Computed values

compound  system  theory  remark  result
Langmuir–Hinshelwood reaction between Al(CH3CH(CH2)CH3)2* and RuCl4* yielding Al(CH3CH(CH2)CH3)2Cl* and RuCl3* on the Al/Ru-terminated RuAl(110) slab  -  harmonic transition-state theory on RPBE//rev-vdW-DF2  -  lg(k_f/s⁻¹) at 200 °C, site-normalised, unit coverages -0.4; lg(k_f/s⁻¹) at 300 °C, site-normalised, unit coverages 1.8; lg(k_f/s⁻¹) at 400 °C, site-normalised, unit coverages 3.3; log10(k_rev/s⁻¹) at 300 °C, per site at unit coverages 4.9
the reaction Mo(CH2CHCH2)4* → Mo(CH2CHCH2)3(CH2CHCH)* + H* on Mo(110) precovered with 11.4 O per nm²  1.75 nm² cell  harmonic transition-state theory on optB88-vdW//rev-vdW-DF2  the same calculation in rev-vdW-DF2 missed its lab check on clean surfaces' barriers; the layer has a lower arrangement that the search missed; the layer rearranges into a higher form than its reference, and a lower one may exist; a lower path may have been missed; may be too fast, as any rise to the separated fragments isn't counted  decadic logarithm of the forward rate coefficient in s⁻¹ at 200 °C -1.4; decadic logarithm of the forward rate coefficient in s⁻¹ at 300 °C 1.2; decadic logarithm of the forward rate coefficient in s⁻¹ at 400 °C 3.0; log10 of the reactive sticking coefficient at 300 °C, neglecting site blocking by the layer -5.7
splitting of surface-bound Co(CH2CHCH2)(CO)3 into adsorbed Co(CH2CHCH)(CO)3 and one hydrogen adatom on the silicon-terminated (111) face of CoSi2 precovered with 6.1 cobalt atoms per square nanometer  1.49 nm² cell  harmonic transition-state theory on RPBE//rev-vdW-DF2  a bond is so stretched that an adsorbate may be little more than its pieces; may be too fast, as any rise to the separated fragments isn't counted; further bonds break past the saddle  decadic logarithm of the forward rate coefficient in s⁻¹ at 200 °C -0.8; decadic logarithm of the forward rate coefficient in s⁻¹ at 300 °C 1.6; decadic logarithm of the forward rate coefficient in s⁻¹ at 400 °C 3.4
the reaction CH3CH2OH* → CH3CHOH* + H* on Ru(0001) precovered with 1.3 dmpd per nm²  1.59 nm² cell, dmpd: 2,4-dimethylpentadienyl  harmonic transition-state theory on RPBE//rev-vdW-DF2  the reactant is unbound in this method, so this means little  decadic logarithm of the forward rate coefficient in s⁻¹ at 200 °C 4.6; decadic logarithm of the forward rate coefficient in s⁻¹ at 300 °C 6.0; decadic logarithm of the forward rate coefficient in s⁻¹ at 400 °C 6.9
step H2O2* + Cl* → OOH* + HCl* on Rh(111) with a preadsorbed Cl coverage of 6.0 nm⁻²  1.01 nm² cell  harmonic transition-state theory on rev-vdW-DF2  this method missed its lab check on clean surfaces' barriers; an adsorbed state may be short-lived; only an estimate, as no saddle converged  lg(k_f/s⁻¹) at 200 °C, site-normalised, unit coverages 3.3; lg(k_f/s⁻¹) at 300 °C, site-normalised, unit coverages 4.7; lg(k_f/s⁻¹) at 400 °C, site-normalised, unit coverages 5.7; log10(k_rev/s⁻¹) at 300 °C, per site at unit coverages 12.7
reaction Ta(NH2)Cp(CO)2* → TaCp(NH)(CO)2* + H* on N-terminated ε-TaN(10-11)  -  harmonic transition-state theory on RPBE//rev-vdW-DF2  -  decadic logarithm of the forward rate coefficient in s⁻¹ at 200 °C 7.8; decadic logarithm of the forward rate coefficient in s⁻¹ at 300 °C 8.6; decadic logarithm of the forward rate coefficient in s⁻¹ at 400 °C 9.2; log10(k_rev/s⁻¹) at 300 °C, per site at unit coverages -0.2
Cl loss from adsorbed Si2Cl6 to give SiCl2SiCl3* and Cl* on the Ni/Si termination of NiSi(111) after preadsorption of 1.7 CH2CHCH2/nm²  1.16 nm² cell  harmonic transition-state theory on r2SCAN+rVV10//rev-vdW-DF2  the same calculation in rev-vdW-DF2 missed its lab check on clean surfaces' barriers; may be too fast, as any rise to the separated fragments isn't counted  decadic logarithm of the forward rate coefficient in s⁻¹ at 200 °C 5.1; decadic logarithm of the forward rate coefficient in s⁻¹ at 300 °C 6.4; decadic logarithm of the forward rate coefficient in s⁻¹ at 400 °C 7.3; log10 of the reactive sticking coefficient at 300 °C, neglecting site blocking by the layer -5.3
the reaction NiCl2* → NiCl* + Cl* on Al/Ni-terminated NiAl(110) precovered with 7.5 Cl per nm²  0.94 nm² cell  harmonic transition-state theory on r2SCAN+rVV10//rev-vdW-DF2  the same calculation in rev-vdW-DF2 missed its lab check on clean surfaces' barriers; an adsorbed state may be short-lived; the saddle has no imaginary mode on a rigid slab; the layer rearranges into a higher form than its reference, and a lower one may exist  decadic logarithm of the forward rate coefficient in s⁻¹ at 200 °C 8.5; decadic logarithm of the forward rate coefficient in s⁻¹ at 300 °C 9.3; decadic logarithm of the forward rate coefficient in s⁻¹ at 400 °C 9.9
elementary step SiH2OC(CH3)(CHC(CH3)(O))(ads) → acac(ads) + SiH2(ads) on the Ir(100) surface  acac: acetylacetonate  harmonic transition-state theory on r2SCAN+rVV10//rev-vdW-DF2  the same calculation in rev-vdW-DF2 missed its lab check on barriers; the saddle is mainly another motion than the bond's breaking; further bonds break past the saddle  decadic logarithm of the forward rate coefficient in s⁻¹ at 200 °C 11.0; decadic logarithm of the forward rate coefficient in s⁻¹ at 300 °C 11.3; decadic logarithm of the forward rate coefficient in s⁻¹ at 400 °C 11.6; log10(k_rev/s⁻¹) at 300 °C, per site at unit coverages 10.3
hydrogen loss from adsorbed SiH3Cl (SiH3Cl* → SiH2Cl* + H*) on the Si-terminated C54-TiSi2(111) slab carrying 1.7 preadsorbed C6H6/nm²  1.82 nm² cell  harmonic transition-state theory on rev-vdW-DF2  this method missed its lab check on clean surfaces' barriers; a pose with a barely broken bond is lower; an adsorbed state may be short-lived  decadic logarithm of the forward rate coefficient in s⁻¹ at 200 °C 12.7; decadic logarithm of the forward rate coefficient in s⁻¹ at 300 °C 12.7; decadic logarithm of the forward rate coefficient in s⁻¹ at 400 °C 12.8
CF2CCHC(CF2)O* → CFCCHC(CF2)O* + F* step on a θ-CuAl2(101) slab with mixed Al/Cu termination  -  harmonic transition-state theory on optB88-vdW//rev-vdW-DF2  the same calculation in rev-vdW-DF2 missed its lab check on barriers  decadic logarithm of the forward rate coefficient in s⁻¹ at 200 °C 8.2; decadic logarithm of the forward rate coefficient in s⁻¹ at 300 °C 8.9; decadic logarithm of the forward rate coefficient in s⁻¹ at 400 °C 9.3
*CH3NH → *CH2NH + *H on Ni2Al3(10-11) (Al-terminated)  -  harmonic transition-state theory on optB88-vdW//rev-vdW-DF2  the same calculation in rev-vdW-DF2 missed its lab check on barriers; the barrier may be too low, as DFT didn't follow the whole path  decadic logarithm of the forward rate coefficient in s⁻¹ at 200 °C 0.4; decadic logarithm of the forward rate coefficient in s⁻¹ at 300 °C 2.6; decadic logarithm of the forward rate coefficient in s⁻¹ at 400 °C 4.2; log10(k_rev/s⁻¹) at 300 °C, per site at unit coverages 1.6
the reaction Ni(CH2CHCH2)(Cp)* → Ni(CH2CCH2)(Cp)* + H* on Ni-terminated δ-Ni2Si(100) (axes b < a < c) precovered with 22.9 Ni per nm²  1.05 nm² cell  harmonic transition-state theory on rev-vdW-DF2  this method missed its lab check on clean surfaces' barriers; an adsorbate's ring lies on the surface, and has nearly left its metal; an adsorbed state may be short-lived; the program warned about an electronic state; may be too fast, as any rise to the separated fragments isn't counted  decadic logarithm of the forward rate coefficient in s⁻¹ at 200 °C 3.0; decadic logarithm of the forward rate coefficient in s⁻¹ at 300 °C 4.8; decadic logarithm of the forward rate coefficient in s⁻¹ at 400 °C 6.0
Br elimination from adsorbed SiBr2 to adsorbed SiBr on Si-terminated ZrSi2(021) (lattice axes c < a < b)  -  harmonic transition-state theory on RPBE//rev-vdW-DF2  -  decadic logarithm of the forward rate coefficient in s⁻¹ at 200 °C 10.2; decadic logarithm of the forward rate coefficient in s⁻¹ at 300 °C 10.6; decadic logarithm of the forward rate coefficient in s⁻¹ at 400 °C 10.8; log10(k_rev/s⁻¹) at 300 °C, per site at unit coverages 2.7; log10 of the reaction probability per gas-surface collision at 300 °C 0.0
decomposition CH2NC* → CH2* + CN* on CuAl(001) in its η2 phase (Al/Cu-terminated, axes b < c < a)  -  harmonic transition-state theory on r2SCAN+rVV10//rev-vdW-DF2  the same calculation in rev-vdW-DF2 missed its lab check on barriers  decadic logarithm of the forward rate coefficient in s⁻¹ at 200 °C 2.6; decadic logarithm of the forward rate coefficient in s⁻¹ at 300 °C 4.7; decadic logarithm of the forward rate coefficient in s⁻¹ at 400 °C 6.2; log10(k_rev/s⁻¹) at 300 °C, per site at unit coverages -1.9
elementary step MoBr4* → MoBr3* + Br* on tetragonal MoSi2(112) (Si termination) with N(CH3)2 pre-adsorbed at 4.0 per nm²  1.24 nm² cell  harmonic transition-state theory on rev-vdW-DF2  this method missed its lab check on clean surfaces' barriers; an adsorbed state may be short-lived; the surface itself rearranges; the layer rearranges into a higher form than its reference, and a lower one may exist; the path may rise further; only an estimate, as no saddle converged; may be too fast, as any rise to the separated fragments isn't counted  decadic logarithm of the forward rate coefficient in s⁻¹ at 200 °C 0.5; decadic logarithm of the forward rate coefficient in s⁻¹ at 300 °C 2.0; decadic logarithm of the forward rate coefficient in s⁻¹ at 400 °C 3.2
the reaction Hf(NH3)F3* → HfF3* + NH3* on Hf/N-terminated HfN(100)  -  harmonic transition-state theory on rev-vdW-DF2  this method missed its lab check on barriers  decadic logarithm of the forward rate coefficient in s⁻¹ at 200 °C 6.7; decadic logarithm of the forward rate coefficient in s⁻¹ at 300 °C 7.9; decadic logarithm of the forward rate coefficient in s⁻¹ at 400 °C 8.7; log10(k_rev/s⁻¹) at 300 °C, per site at unit coverages 6.3
reaction MoCp2* → Mo(cyclo[CCHCHCHCH])(Cp)* + H* on Si-terminated Mo5Si3(110)  -  harmonic transition-state theory on optB88-vdW//rev-vdW-DF2  the same calculation in rev-vdW-DF2 missed its lab check on barriers  decadic logarithm of the forward rate coefficient in s⁻¹ at 200 °C 10.9; decadic logarithm of the forward rate coefficient in s⁻¹ at 300 °C 11.4; decadic logarithm of the forward rate coefficient in s⁻¹ at 400 °C 11.7; log10(k_rev/s⁻¹) at 300 °C, per site at unit coverages 3.7